{"compound": "Gd6C3Cl5", "space_group": "C2/m, No. 12", "method": "r2SCAN", "volume-normalised absorption cross-section of a small spherical particle in water over 400–700 nm [μm²/μm³]": 11, "volume-normalised absorption cross-section of a small spherical particle in water over 700–1350 nm [μm²/μm³]": 6.4}
{"compound": "Au5Al4", "space_group": "Immm, No. 71", "method": "r2SCAN", "volume-normalised absorption cross-section of a small spherical particle in water over 400–700 nm [μm²/μm³]": 11, "volume-normalised absorption cross-section of a small spherical particle in water over 700–1350 nm [μm²/μm³]": 2.7}
{"compound": "VW2Cr", "space_group": "Fm-3m, No. 225", "method": "r2SCAN", "volume-normalised absorption cross-section of a small spherical particle in water over 400–700 nm [μm²/μm³]": 9.7, "volume-normalised absorption cross-section of a small spherical particle in water over 700–1350 nm [μm²/μm³]": 4.2}
{"compound": "CaRhSi2", "space_group": "Pnma, No. 62", "method": "r2SCAN", "volume-normalised absorption cross-section of a small spherical particle in water over 400–700 nm [μm²/μm³]": 23, "volume-normalised absorption cross-section of a small spherical particle in water over 700–1350 nm [μm²/μm³]": 5.1}